Computed values

[DFT (r2SCAN)] Er₃Al₅O₁₂ [Ia3̄d]: mean electron mass = 1.00 m_e
[r²SCAN+rVV10] SrCu2SnSe4 [I222]: nearest neighbours (Cu–Se) = 2.31 Å, nearest neighbours (Sn–Se) = 2.55 Å, nearest neighbours (Sr–Se) = 3.28 Å
[DFT (r2SCAN)] Y₂Rh₅ZnGe₂ [P4/mbm]: bulk modulus = 154 GPa
[DFT (r2SCAN)] Ra₃Cm₂MoO₉ [P3̄m1]: electron mass (in the ab plane) = 1.2 m_e, electron mass (along c) = 2.3 m_e